| Crystal | Space group | System | Method | Remark | Result |
|---|---|---|---|---|---|
| H⁻ + GeHBr⁺ ion-pair channel of gas-phase GeH2Br under electron impact | - | - | ωB97M-V//ωB97X-D3(BJ) | not checked against measurements | reaction threshold energy from thermochemistry at 0 K 10.29 eV |
| amorphous GaZnO_x (Ga/Zn = 5/1) | - | O atom (bonded to 4 Ga at 1.89 to 2.11 Å), defect-free quenched configuration #2 | r2SCAN with semicore states | such values missed their lab check; a learned potential made the glass | ¹⁷O quadrupolar coupling constant C_Q 2.78 MHz |
| hydroxyl-covered (0001) face of alpha-Al2O3 with 15.3 bridged OH groups/nm² | - | band of the bend of OH bonded to two Al (the 4th highest in wavenumber of 4 such; 3 modes per cell) at the reacting site after the step O-H* + Hf(MeCp)2Me(OMe) → O-Hf(MeCp)2(OMe)* + CH4, A_cell = 1.4 nm² | rev-vdW-DF2 | such values missed their lab check in r2SCAN+rVV10; the product may have lower forms; less sure, as it couples to atoms that were held | mean harmonic wavenumber weighted by IR intensity 613 cm^-1 |
| gas-phase reaction AlEt3(NH2Me) → AlEt3 + MeNH2 | - | - | r2SCAN-D4//PBE0-D3(BJ) | this method missed its lab check | DH_298 (bond dissociation enthalpy) 115.5 kJ mol⁻¹ |
| SiClI3_ads → SiI3_ads + Cl_ads on silicon-terminated NiSi2(111) | - | - | harmonic transition-state theory on RPBE//rev-vdW-DF2 | a lower path, on which other bonds change too, may exist; the reactant is unbound in this method, so this means little | log10 of the rate constant of the forward reaction in s⁻¹ at 200 °C 6.0; log10 of the rate constant of the forward reaction in s⁻¹ at 300 °C 7.3; log10 of the rate constant of the forward reaction in s⁻¹ at 400 °C 8.2 |
| amorphous InZnO_x (In/Zn = 2/1) | - | H atom (neighbours Zn at 1.72 Å (which has 4 O), In at 2.30 Å (6 O); nearest O at 2.40 and 2.52 Å) with the most spin in its sphere at interstitial H (charge 0; as H on metal; nearest metals Zn at 1.7 Å, In at 2.3 Å, Zn at 2.4 Å, Zn at 2.6 Å and In at 3.2 Å) | DFT-r2SCAN | a learned potential made the glass; the structure isn't a minimum in HSE06; this form is never the stable one in HSE06 | A_iso(¹H) 803 MHz; ¹H hyperfine coupling tensor principal component (smallest in magnitude) 801 MHz; ¹H HFCC (intermediate-magnitude principal component) 803 MHz; ¹H hyperfine interaction along the principal axis of strongest coupling 805 MHz |
| In-Ga-Zn oxide (amorphous, 3:1:2 metal atomic ratio) | - | O atom (bonded to 2 In and 1 Ga; 3.49 Å from the defect) at interstitial H (charge -1; as H on metal; nearest metals Ga at 1.7 Å, In at 1.9 Å, Zn at 2.2 Å, Ga at 3.0 Å and In at 3.4 Å) | DFT-r2SCAN | such values missed their lab check; a learned potential made the glass; the structure isn't a minimum in HSE06; usually not the lowest form at this charge | ¹⁷O quadrupolar coupling constant C_Q 4.85 MHz; quadrupole asymmetry parameter η 0.15 |
| B–Ag pair (neutral atoms, isolated) | - | lowest-energy electronic solution found, vs. two non-interacting atoms | scalar-relativistic MP2 | not checked against measurements | interatomic potential energy U(r) at r = 0.125 Å 10714.3 eV; interatomic potential energy U(r) at r = 0.15 Å 7779.9 eV; interatomic potential energy U(r) at r = 0.2 Å 4607.0 eV; interatomic potential energy U(r) at r = 0.25 Å 2925.2 eV; interatomic potential energy U(r) at r = 0.3 Å 1921.8 eV; interatomic potential energy U(r) at r = 0.35 Å 1307.5 eV |
| diamond-cubic Ge | Fd-3m | Se on Ge's site next to a vacancy of Ge, in the lowest form on its migration path | DFT-PBEsol | the same calculation in r2SCAN missed its lab check | relaxation volume in charge state -2 with the Fermi level at the valence band maximum -15.1 Å³; relaxation volume for q = -2, EF at the CBM -29.3 Å³ |
| gaseous MoCl(PMe3)2⁻ | - | triplet, anion of: chlorobis(trimethylphosphine)molybdenum | r2SCAN-D4//ωB97X-D3(BJ) | the singlet is spin-contaminated, so the true gap is probably about twice this | singlet–triplet electronic energy gap (ES − ET) 0.14 eV |
| hydroxylated m-HfO2(-111) surface (OH coverage: 2.3 nm⁻² terminal, 2.3 nm⁻² bridging) | - | band of the umbrella of CH3 bonded to N (2 modes per cell) at the reacting site after the step O-H* + SiMe2(NMe2)2 → O-SiMe2(NMe2)* + HNMe2, A_cell = 1.3 nm² | rev-vdW-DF2 | not checked against measurements; the product may have lower forms | infrared intensity per cell for polarization perpendicular to the surface 0.3 km/mol |
| cyclo[C(O)CCHCH2CCHCHCH2]* → cyclo[CCCH2CHCHCCH2CH]* + O* on Rh(211) | - | - | harmonic transition-state theory on rev-vdW-DF2 | this method missed its lab check on barriers | log10 of the rate constant of the forward reaction in s⁻¹ at 200 °C 5.9; log10 of the rate constant of the forward reaction in s⁻¹ at 300 °C 7.1; log10 of the rate constant of the forward reaction in s⁻¹ at 400 °C 7.9; lg(k_rev/s⁻¹) at 300 °C, site-normalised, unit coverages 5.1 |
| amorphous InGaZnO4 with a low mass density of 5.24 g cm⁻³ | - | O atom (bonded to 2 In and 2 Zn; 3.76 Å from the defect) at an O vacancy (charge +2; the missing O was bonded to 2 In and 1 Zn; nearest metals In at 2.0 Å, In at 2.1 Å, Zn at 2.3 Å, Ga at 3.1 Å and Zn at 3.2 Å) | HSE06 on r2SCAN geometries | such values missed their lab check; a learned potential made the glass; includes a lasting rearrangement of the glass | ¹⁷O quadrupolar coupling constant C_Q -2.34 MHz |
| zinc-blende GaSb | F-43m | P on Ga's site | r2SCAN+rVV10 with HSE06 band edges | - | lower limit of the stable charge states 0.00 e |
| (111)-oriented CoSi2 with a bare surface ending in the atomic planes Si, Co, Si | - | F atom (bonded to Si of the surface) of reacted CF (split into C (on Si) and F (on Si)), areal coverage of 0.91 per square nanometer | RPBE ΔSCF on r2SCAN+rVV10 geometries | its lab check passed, but had no case like this; other products may be lower | F 1s BE (vs. EF, one-point calibration to experiment) 684.90 eV |
| interstitial F in a stack of monoclinic HfO2(010) between TiN(001) electrodes | - | 2.3 Å inside the electrode from interface 1, 9.4×10¹³ per cm² | DFT-PBEsol | one site in one model; the defect moves or rebonds away from this site | atoms-in-molecules (AIM) net charge on the fluorine atom -0.84 e |